DFT results

CH3CHO adsorbed on Si-terminated IrSi(011) (axes b < a < c) by detailed balance with unit sticking on RPBE//rev-vdW-DF2 (remark: the same calculation in rev-vdW-DF2 missed its lab check on binding energies) -> log10 of the desorption rate constant in s⁻¹ (200 °C) 10.6, log10 of the desorption rate constant in s⁻¹ (300 °C) 11.9, log10 of the desorption rate constant in s⁻¹ (400 °C) 12.8